## CrNiB3 (110) surface (Cmcm), Cr-terminated, with Ni beneath
r²SCAN results
work function φ: 4.52 eV

## Tl3BS3 (P2_1/m), nitrogen-for-sulfur substitution, site 2e at 0.33 0.25 0.57
r²SCAN with HSE06 band edges results
(+1/0) defect level above the top of the valence band: 0.52 eV
donor ionization energy (+1/0): 1.24 eV
acceptor ionization energy (0/−1): 0.61 eV
(0/−1) defect level below the bottom of the conduction band: 1.14 eV